With optB86b-vdW, we obtain for Nb₁₂Ga₆B₅C (#162) (remark: doubtful: it includes the strain energy of another functional's geometry) an enthalpy of mixing ΔH_mix from the P63/mmc end members Nb₂GaC and Nb₂GaB of -8.934 meV/atom. Calculations on Nb4Ga2BC (P-31m) with GGA-PBEsol (remark: doubtful) yield an enthalpy of mixing ΔH_mix from the P63/mmc end members Nb₂GaC and Nb₂GaB of -16.60 meV/atom.